DFT results

PBE0-D3(BJ)//ωB97X-D3(BJ) run on exchange reaction GeCl₄(g) + GeH₄(g) → GeHCl₃(g) + GeH₃Cl(g) (remark: not checked against measurements) finished: enthalpy of activation at 298 K (singlet pathway, from separated reactants) = 167.5 kJ/mol